AlAg$_{8}$ in No. 139, +3% biaxial strain in the (110) plane by EAM (force field) → volume 17.3 Å³ per atom
SnZr$_{3}$O$_{8}$ in No. 215 by HSE06 hybrid DFT → volume 11.1 Å³ per atom
ordered CsSrSb$_{0.5}$As$_{0.5}$ in No. 99 by r2SCAN meta-GGA → volume 45.0 Å³ per atom
ordered HfTeSe$_{0.5}$S$_{3.5}$ in No. 1 by HSE06+D3(BJ) → volume 22.7 Å³ per atom